Relaxed structures from a DFT study of F on N's site at the threading edge (a-type) dislocation in GaN (P63mc)

They can include metastable forms and reference structures, such as a clean host or a free molecule. Learned potentials proposed many of the starting structures, and made any amorphous part.

The defect in the dipole's cell (FGa340N339), relaxed in r2SCAN:
680
Lattice="27.1075 0 -0.0001 1.6682 27.6389 -0.0003 0 0 10.3674" pbc="T T T"
Ga 19.445 0.14 -0.001
Ga 16.066 0.303 0.002
Ga 26.225 0.362 0
Ga 12.662 0.529 0.001
Ga 2.53 0.554 0.001
Ga 5.922 0.708 0.001
Ga 9.278 0.702 0.001
Ga 14.471 3.082 -0.001
Ga 4.147 3.299 -0.001
Ga 11.064 3.303 -0.001
Ga 7.608 3.471 0.001
Ga 18.039 8.424 0.001
Ga 21.161 8.366 0.001
Ga 24.292 8.398 0.001
Ga 27.4 8.52 0.001
Ga 14.954 8.563 0
Ga 3.327 8.732 -0.001
Ga 19.64 11.175 0.003
Ga 22.707 11.151 0.004
Ga 16.607 11.314 0.001
Ga 25.761 11.25 0.003
Ga 1.662 11.453 -0.001
Ga 21.179 13.928 0.002
Ga 24.206 13.984 0
Ga 27.21 14.18 0.001
Ga 25.656 16.896 -0.001
Ga 4.564 17.335 0
Ga 7.643 17.402 -0.001
Ga 10.723 17.367 -0.001
Ga 2.956 20.053 0
Ga 6.072 20.149 0.001
Ga 12.321 20.104 0
Ga 9.203 20.166 0
Ga 20.603 22.184 0.039
Ga 4.4 22.849 -0.001
Ga 14.054 22.8 -0.001
Ga 7.623 22.912 0
Ga 10.839 22.895 0
Ga 22.774 24.966 0.003
Ga 19.327 25.126 0.007
Ga 26.305 25.266 0
Ga 15.906 25.404 -0.001
Ga 2.603 25.463 0
Ga 5.949 25.599 0
Ga 9.255 25.641 0
Ga 12.558 25.574 -0.001
N 27.402 8.534 1.948
N 14.95 8.582 1.948
N 3.332 8.755 1.939
N 11.933 8.799 1.936
N 6.157 9.161 1.889
N 9.116 9.189 1.885
N 19.646 11.188 1.944
N 22.705 11.163 1.945
N 16.618 11.336 1.944
N 25.751 11.268 1.943
N 1.647 11.479 1.94
N 13.626 11.544 1.94
N 4.582 11.787 1.924
N 10.692 11.823 1.922
N 7.634 11.925 1.917
N 21.183 13.933 1.937
N 24.196 13.991 1.936
N 18.19 14.081 1.937
N 27.184 14.211 1.941
N 15.21 14.305 1.942
N 3.049 14.473 1.936
N 12.23 14.524 1.935
N 6.095 14.629 1.932
N 9.181 14.644 1.932
N 22.659 16.702 1.922
N 19.755 16.81 1.929
N 25.622 16.925 1.938
N 16.789 17.063 1.942
N 1.499 17.187 1.94
N 4.549 17.349 1.94
N 13.784 17.256 1.94
N 7.639 17.412 1.939
N 10.731 17.38 1.94
N 23.897 19.598 1.918
N 18.529 19.785 1.939
N 26.955 19.894 1.937
N 15.424 19.986 1.938
N 2.94 20.057 1.944
N 12.33 20.109 1.945
N 6.066 20.15 1.946
N 9.204 20.168 1.946
N 20.566 22.348 1.939
N 25.03 22.502 1.926
N 28.277 22.702 1.948
N 19.451 0.125 1.97
N 22.801 0.134 1.969
N 16.057 0.291 1.967
N 26.227 0.326 1.963
N 2.529 0.52 1.963
N 12.659 0.501 1.966
N 5.92 0.687 1.969
N 9.274 0.683 1.97
N 17.825 2.906 1.964
N 21.132 2.856 1.962
N 24.451 2.906 1.963
N 0.727 3.065 1.963
N 14.467 3.063 1.964
N 4.146 3.266 1.967
N 11.061 3.273 1.968
N 7.606 3.463 1.982
N 19.522 5.615 1.959
N 22.77 5.607 1.958
N 16.263 5.704 1.96
N 26.043 5.683 1.96
N 2.266 5.849 1.963
N 12.951 5.875 1.963
N 5.687 6.123 1.974
N 9.538 6.154 1.974
N 18.038 8.435 1.95
N 21.161 8.374 1.951
N 24.293 8.406 1.95
N 17.294 22.604 1.954
N 4.398 22.836 1.951
N 14.057 22.788 1.953
N 7.622 22.902 1.953
N 10.839 22.886 1.953
N 22.804 24.951 1.982
N 19.296 25.153 1.97
N 26.314 25.227 1.964
N 2.605 25.43 1.959
N 15.894 25.378 1.961
N 5.948 25.577 1.96
N 9.252 25.623 1.962
N 12.553 25.554 1.961
Ga 19.469 1.98 2.592
Ga 22.793 1.991 2.591
Ga 16.113 2.128 2.592
Ga 26.175 2.159 2.593
Ga 12.723 2.338 2.596
Ga 2.476 2.353 2.596
Ga 5.906 2.541 2.599
Ga 9.305 2.539 2.599
Ga 17.872 4.749 2.592
Ga 21.142 4.699 2.592
Ga 24.42 4.748 2.592
Ga 0.639 4.895 2.593
Ga 14.565 4.897 2.592
Ga 4.034 5.096 2.599
Ga 11.183 5.108 2.597
Ga 7.603 5.322 2.636
Ga 22.737 7.445 2.595
Ga 16.442 7.541 2.594
Ga 19.58 7.453 2.595
Ga 25.891 7.519 2.595
Ga 1.904 7.668 2.595
Ga 13.347 7.696 2.594
Ga 4.931 7.881 2.595
Ga 10.342 7.909 2.593
Ga 21.167 10.203 2.597
Ga 24.259 10.236 2.597
Ga 18.087 10.269 2.596
Ga 15.051 10.422 2.593
Ga 27.321 10.369 2.594
Ga 3.222 10.59 2.59
Ga 12.059 10.636 2.588
Ga 6.141 10.95 2.588
Ga 9.141 10.973 2.586
Ga 19.645 13.005 2.598
Ga 22.706 12.976 2.599
Ga 25.756 13.09 2.594
Ga 16.628 13.169 2.592
Ga 1.646 13.315 2.591
Ga 13.648 13.387 2.589
Ga 4.614 13.597 2.591
Ga 10.675 13.631 2.59
Ga 7.643 13.721 2.589
Ga 21.174 15.715 2.605
Ga 24.23 15.782 2.592
Ga 18.165 15.89 2.587
Ga 27.203 16.041 2.594
Ga 15.216 16.149 2.591
Ga 3.073 16.299 2.591
Ga 12.222 16.35 2.59
Ga 6.111 16.446 2.591
Ga 9.178 16.461 2.591
Ga 25.597 18.74 2.588
Ga 16.851 18.914 2.582
Ga 1.457 19.02 2.59
Ga 13.835 19.093 2.589
Ga 4.531 19.176 2.59
Ga 7.641 19.239 2.59
Ga 10.752 19.209 2.59
Ga 18.908 21.645 2.579
Ga 26.749 21.724 2.596
Ga 15.631 21.822 2.587
Ga 2.825 21.888 2.589
Ga 12.424 21.944 2.589
Ga 6.028 21.983 2.589
Ga 9.227 22.001 2.589
Ga 20.957 24.095 2.57
Ga 24.639 24.308 2.592
Ga 17.536 24.43 2.582
Ga 28.071 24.524 2.589
Ga 14.183 24.622 2.588
Ga 4.312 24.668 2.589
Ga 7.611 24.738 2.59
Ga 10.888 24.723 2.59
Ga 22.782 26.84 2.589
Ga 19.383 26.984 2.586
Ga 26.225 27.061 2.59
Ga 15.981 27.21 2.591
Ga 2.536 27.26 2.591
Ga 5.924 27.417 2.592
Ga 12.601 27.396 2.592
Ga 9.265 27.469 2.593
Ga 7.645 8.442 2.715
Ga 22.78 18.368 2.712
Ga 19.614 18.505 2.702
Ga 23.796 21.32 2.724
F 21.266 20.984 4.419
N 22.736 7.449 4.542
N 16.451 7.539 4.54
N 19.583 7.456 4.542
N 25.885 7.521 4.54
N 1.887 7.661 4.534
N 13.368 7.684 4.533
N 4.899 7.858 4.523
N 10.379 7.882 4.521
N 7.649 8.152 4.508
N 21.168 10.199 4.539
N 24.263 10.229 4.538
N 18.083 10.258 4.537
N 15.045 10.403 4.534
N 27.329 10.353 4.534
N 3.234 10.57 4.529
N 12.052 10.616 4.528
N 6.159 10.907 4.505
N 9.129 10.932 4.503
N 19.637 12.996 4.534
N 22.713 12.971 4.535
N 16.614 13.146 4.531
N 25.772 13.073 4.531
N 1.669 13.289 4.531
N 13.631 13.361 4.531
N 4.633 13.571 4.522
N 10.661 13.606 4.521
N 7.645 13.699 4.517
N 21.176 15.716 4.525
N 24.236 15.78 4.52
N 18.16 15.878 4.519
N 27.228 16.008 4.531
N 15.203 16.12 4.534
N 3.093 16.275 4.53
N 12.208 16.327 4.53
N 6.12 16.429 4.528
N 9.174 16.444 4.528
N 25.628 18.695 4.51
N 16.843 18.877 4.52
N 1.481 18.998 4.532
N 13.819 19.07 4.534
N 4.542 19.164 4.535
N 7.642 19.229 4.535
N 10.744 19.195 4.535
N 23.79 21.325 4.539
N 18.737 21.616 4.536
N 26.777 21.712 4.545
N 15.592 21.804 4.544
N 2.837 21.886 4.543
N 12.413 21.939 4.544
N 6.031 21.984 4.544
N 9.225 22.001 4.544
N 20.968 24.206 4.55
N 19.469 2.01 4.558
N 22.798 2.02 4.557
N 16.11 2.165 4.556
N 26.179 2.196 4.553
N 2.477 2.389 4.558
N 12.719 2.374 4.559
N 5.907 2.565 4.568
N 9.302 2.563 4.568
N 21.144 4.717 4.551
N 17.874 4.768 4.551
N 24.42 4.769 4.55
N 0.635 4.922 4.551
N 14.571 4.92 4.552
N 4.03 5.125 4.56
N 11.187 5.135 4.561
N 7.605 5.334 4.594
N 22.662 18.451 4.558
N 19.761 18.571 4.562
N 24.653 24.333 4.559
N 17.522 24.475 4.554
N 28.073 24.546 4.553
N 14.178 24.64 4.552
N 4.312 24.687 4.551
N 10.885 24.737 4.551
N 7.61 24.753 4.551
N 22.79 26.876 4.567
N 19.379 27.04 4.556
N 26.232 27.104 4.554
N 2.538 27.296 4.554
N 15.973 27.252 4.556
N 5.926 27.444 4.557
N 12.596 27.423 4.558
N 9.264 27.49 4.558
Ga 19.446 0.151 5.184
Ga 22.799 0.164 5.182
Ga 16.055 0.323 5.187
Ga 26.227 0.364 5.184
Ga 12.659 0.533 5.185
Ga 2.531 0.555 5.185
Ga 5.922 0.708 5.185
Ga 9.277 0.703 5.185
Ga 17.823 2.926 5.182
Ga 21.132 2.873 5.182
Ga 24.452 2.93 5.182
Ga 0.727 3.096 5.183
Ga 14.468 3.088 5.183
Ga 4.147 3.299 5.183
Ga 11.062 3.304 5.183
Ga 7.608 3.471 5.185
Ga 19.523 5.619 5.182
Ga 22.769 5.614 5.182
Ga 16.266 5.71 5.179
Ga 26.04 5.693 5.179
Ga 2.261 5.86 5.175
Ga 12.958 5.883 5.174
Ga 5.691 6.147 5.171
Ga 9.536 6.181 5.17
Ga 18.038 8.422 5.185
Ga 21.161 8.365 5.186
Ga 24.293 8.396 5.185
Ga 27.401 8.518 5.184
Ga 14.953 8.562 5.183
Ga 3.328 8.731 5.182
Ga 11.943 8.774 5.18
Ga 6.193 9.104 5.16
Ga 9.089 9.132 5.157
Ga 22.708 11.144 5.19
Ga 19.638 11.169 5.189
Ga 25.765 11.244 5.187
Ga 16.604 11.31 5.185
Ga 1.664 11.451 5.182
Ga 13.615 11.518 5.181
Ga 4.607 11.756 5.176
Ga 10.674 11.793 5.176
Ga 7.638 11.899 5.173
Ga 21.179 13.905 5.197
Ga 18.163 14.05 5.189
Ga 24.22 13.963 5.193
Ga 27.215 14.176 5.185
Ga 15.187 14.276 5.183
Ga 3.076 14.447 5.182
Ga 12.211 14.499 5.181
Ga 6.108 14.612 5.18
Ga 9.176 14.628 5.18
Ga 22.691 16.636 5.212
Ga 19.708 16.736 5.208
Ga 25.667 16.888 5.189
Ga 16.758 17.039 5.187
Ga 1.529 17.163 5.184
Ga 13.764 17.236 5.184
Ga 4.566 17.335 5.183
Ga 7.643 17.402 5.182
Ga 10.722 17.367 5.183
Ga 24.086 19.608 5.181
Ga 18.39 19.819 5.19
Ga 27.003 19.881 5.18
Ga 15.395 19.974 5.186
Ga 2.96 20.053 5.183
Ga 6.074 20.149 5.183
Ga 12.32 20.104 5.184
Ga 9.204 20.166 5.183
Ga 25.055 22.523 5.176
Ga 17.249 22.647 5.19
Ga 28.293 22.719 5.18
Ga 14.049 22.801 5.185
Ga 4.405 22.85 5.183
Ga 7.625 22.912 5.183
Ga 10.839 22.895 5.184
Ga 22.781 24.987 5.195
Ga 19.294 25.203 5.197
Ga 26.309 25.273 5.185
Ga 15.896 25.414 5.185
Ga 2.605 25.465 5.184
Ga 5.95 25.6 5.184
Ga 9.255 25.641 5.184
Ga 12.556 25.575 5.184
Ga 20.379 22.48 5.256
Ga 21.254 19.407 5.404
N 26.227 0.326 7.147
N 2.53 0.521 7.147
N 12.656 0.505 7.149
N 17.825 2.908 7.148
N 21.132 2.857 7.146
N 24.451 2.906 7.147
N 0.727 3.065 7.146
N 14.465 3.065 7.148
N 19.522 5.615 7.142
N 22.77 5.607 7.142
N 16.262 5.704 7.144
N 26.043 5.682 7.143
N 2.267 5.848 7.147
N 12.95 5.876 7.147
N 18.038 8.434 7.134
N 21.161 8.373 7.135
N 24.293 8.404 7.134
N 27.404 8.53 7.132
N 14.948 8.579 7.131
N 3.333 8.752 7.122
N 11.932 8.797 7.12
N 6.158 9.159 7.073
N 9.116 9.188 7.069
N 19.645 11.186 7.129
N 22.706 11.16 7.129
N 16.613 11.329 7.128
N 25.756 11.259 7.128
N 1.651 11.473 7.124
N 13.624 11.541 7.123
N 4.584 11.784 7.108
N 10.691 11.821 7.106
N 7.635 11.924 7.101
N 21.183 13.928 7.125
N 24.212 13.977 7.125
N 18.176 14.069 7.126
N 27.196 14.197 7.124
N 15.202 14.299 7.125
N 3.054 14.469 7.12
N 12.226 14.521 7.119
N 6.097 14.628 7.116
N 9.18 14.643 7.115
N 22.7 16.641 7.113
N 19.713 16.751 7.114
N 25.654 16.9 7.124
N 16.769 17.055 7.127
N 1.515 17.181 7.125
N 4.556 17.348 7.123
N 13.772 17.253 7.124
N 7.64 17.412 7.123
N 10.726 17.379 7.123
N 24.092 19.541 7.083
N 18.389 19.789 7.106
N 27.011 19.885 7.124
N 15.385 19.981 7.126
N 2.963 20.059 7.126
N 12.315 20.109 7.128
N 6.073 20.152 7.128
N 9.201 20.169 7.129
N 20.467 22.41 7.105
N 25.065 22.508 7.121
N 17.261 22.619 7.137
N 28.292 22.706 7.132
N 4.404 22.839 7.135
N 14.045 22.792 7.136
N 7.622 22.903 7.137
N 10.835 22.888 7.137
N 26.315 25.229 7.148
N 2.607 25.432 7.143
N 15.888 25.385 7.145
N 5.948 25.578 7.144
N 9.251 25.625 7.145
N 12.551 25.557 7.145
N 19.45 0.127 7.153
N 22.801 0.135 7.153
N 16.052 0.299 7.152
N 5.92 0.687 7.153
N 9.273 0.684 7.153
N 4.146 3.265 7.151
N 11.06 3.275 7.152
N 7.606 3.463 7.165
N 5.687 6.123 7.157
N 9.537 6.154 7.157
N 22.802 24.948 7.167
N 19.283 25.178 7.16
N 21.268 19.476 7.253
Ga 19.47 1.981 7.776
Ga 22.792 1.99 7.775
Ga 16.111 2.133 7.779
Ga 26.175 2.159 7.777
Ga 12.721 2.34 7.78
Ga 2.476 2.354 7.78
Ga 5.906 2.541 7.783
Ga 9.305 2.539 7.783
Ga 17.872 4.75 7.776
Ga 21.142 4.699 7.776
Ga 24.42 4.748 7.776
Ga 0.639 4.895 7.777
Ga 14.565 4.898 7.776
Ga 4.034 5.095 7.782
Ga 11.183 5.108 7.781
Ga 7.603 5.322 7.82
Ga 22.737 7.445 7.779
Ga 16.441 7.541 7.778
Ga 19.58 7.453 7.779
Ga 25.891 7.518 7.779
Ga 1.905 7.666 7.779
Ga 13.346 7.695 7.778
Ga 4.931 7.88 7.778
Ga 10.341 7.908 7.776
Ga 21.167 10.203 7.781
Ga 24.259 10.235 7.781
Ga 18.086 10.268 7.78
Ga 15.048 10.419 7.777
Ga 27.324 10.364 7.779
Ga 3.225 10.587 7.774
Ga 12.057 10.635 7.772
Ga 6.143 10.949 7.771
Ga 9.141 10.971 7.77
Ga 19.641 13.007 7.781
Ga 22.709 12.978 7.782
Ga 25.764 13.082 7.78
Ga 16.621 13.163 7.778
Ga 1.654 13.307 7.775
Ga 13.643 13.383 7.773
Ga 4.618 13.594 7.774
Ga 10.673 13.629 7.774
Ga 7.643 13.719 7.773
Ga 21.175 15.73 7.789
Ga 24.241 15.779 7.792
Ga 18.159 15.891 7.787
Ga 27.222 16.025 7.777
Ga 15.207 16.143 7.773
Ga 3.083 16.294 7.775
Ga 12.216 16.347 7.775
Ga 6.115 16.444 7.775
Ga 9.177 16.459 7.775
Ga 22.712 18.422 7.763
Ga 19.706 18.57 7.752
Ga 25.65 18.712 7.793
Ga 16.831 18.909 7.781
Ga 1.489 19.016 7.775
Ga 13.816 19.09 7.775
Ga 4.543 19.175 7.775
Ga 7.642 19.239 7.775
Ga 10.745 19.208 7.775
Ga 18.852 21.612 7.764
Ga 26.775 21.713 7.777
Ga 15.614 21.815 7.772
Ga 2.834 21.887 7.773
Ga 12.418 21.943 7.773
Ga 6.031 21.983 7.773
Ga 9.226 22.002 7.773
Ga 20.94 24.101 7.796
Ga 24.639 24.301 7.78
Ga 17.53 24.434 7.77
Ga 28.072 24.525 7.773
Ga 14.181 24.623 7.772
Ga 4.313 24.67 7.773
Ga 7.611 24.74 7.774
Ga 10.887 24.724 7.773
Ga 22.781 26.839 7.774
Ga 19.378 26.996 7.783
Ga 26.225 27.061 7.774
Ga 15.979 27.214 7.777
Ga 2.536 27.261 7.776
Ga 5.925 27.418 7.776
Ga 12.6 27.398 7.776
Ga 9.265 27.469 7.776
Ga 7.646 8.44 7.899
Ga 23.872 21.243 7.851
Ga 21.269 19.915 9.649
N 19.468 2.003 9.742
N 22.797 2.016 9.741
N 16.115 2.152 9.742
N 26.178 2.195 9.737
N 2.477 2.389 9.742
N 12.721 2.371 9.743
N 21.144 4.715 9.735
N 17.875 4.766 9.735
N 24.42 4.769 9.734
N 0.634 4.922 9.735
N 14.573 4.916 9.736
N 4.029 5.125 9.744
N 11.188 5.134 9.745
N 22.736 7.449 9.726
N 16.452 7.538 9.724
N 19.583 7.456 9.726
N 25.884 7.521 9.724
N 1.886 7.662 9.718
N 13.369 7.684 9.717
N 4.899 7.858 9.707
N 10.38 7.881 9.704
N 7.649 8.152 9.692
N 21.168 10.2 9.723
N 24.261 10.232 9.722
N 18.085 10.26 9.722
N 15.047 10.404 9.719
N 27.326 10.356 9.72
N 3.233 10.571 9.713
N 12.052 10.615 9.712
N 6.158 10.908 9.689
N 9.129 10.932 9.687
N 19.641 13.001 9.718
N 22.709 12.977 9.719
N 25.763 13.083 9.719
N 16.62 13.152 9.719
N 1.666 13.291 9.716
N 13.632 13.361 9.716
N 4.632 13.572 9.706
N 10.661 13.606 9.705
N 7.645 13.699 9.701
N 21.174 15.735 9.718
N 24.211 15.806 9.725
N 18.181 15.896 9.725
N 27.221 16.011 9.717
N 15.204 16.118 9.718
N 3.09 16.276 9.715
N 12.209 16.327 9.715
N 6.119 16.429 9.712
N 9.173 16.444 9.712
N 22.635 18.509 9.681
N 19.772 18.609 9.675
N 25.613 18.711 9.73
N 16.839 18.874 9.729
N 1.476 19 9.721
N 13.817 19.07 9.722
N 4.54 19.164 9.72
N 7.641 19.23 9.72
N 10.743 19.196 9.721
N 23.719 21.323 9.671
N 18.744 21.582 9.718
N 26.755 21.713 9.73
N 15.594 21.806 9.73
N 2.829 21.886 9.729
N 12.413 21.94 9.729
N 6.028 21.984 9.728
N 9.224 22.002 9.728
N 24.649 24.327 9.744
N 17.53 24.46 9.739
N 28.07 24.544 9.737
N 14.18 24.64 9.737
N 4.311 24.687 9.735
N 10.885 24.737 9.736
N 7.61 24.753 9.735
N 26.23 27.099 9.739
N 15.977 27.245 9.741
N 2.538 27.295 9.738
N 5.926 27.443 9.741
N 12.597 27.422 9.742
N 9.264 27.49 9.742
N 5.907 2.565 9.752
N 9.302 2.562 9.752
N 7.605 5.334 9.778
N 20.999 24.112 9.763
N 22.788 26.865 9.75
N 19.39 27.001 9.751
Ga 6.193 9.104 10.344
Ga 9.09 9.132 10.341
Ga 22.658 16.742 10.347
Ga 19.737 16.837 10.34
Ga 24.014 19.598 10.346
Ga 18.443 19.778 10.346
Ga 25.01 22.504 10.338
Ga 22.797 0.158 10.365
Ga 17.824 2.922 10.366
Ga 21.13 2.869 10.366
Ga 24.451 2.928 10.365
Ga 0.726 3.096 10.366
Ga 19.523 5.619 10.365
Ga 22.768 5.613 10.365
Ga 16.267 5.709 10.363
Ga 26.039 5.693 10.363
Ga 2.26 5.861 10.359
Ga 12.96 5.881 10.358
Ga 5.691 6.147 10.355
Ga 9.537 6.18 10.354
Ga 11.943 8.773 10.364
Ga 13.616 11.518 10.364
Ga 4.607 11.757 10.361
Ga 10.674 11.793 10.359
Ga 7.638 11.899 10.357
Ga 18.173 14.067 10.364
Ga 15.189 14.277 10.365
Ga 3.074 14.448 10.366
Ga 12.212 14.499 10.365
Ga 6.107 14.612 10.364
Ga 9.176 14.627 10.364
Ga 16.763 17.039 10.361
Ga 1.524 17.165 10.366
Ga 13.767 17.236 10.366
Ga 26.992 19.886 10.357
Ga 15.402 19.978 10.359
Ga 17.282 22.627 10.365
Ga 28.279 22.717 10.363
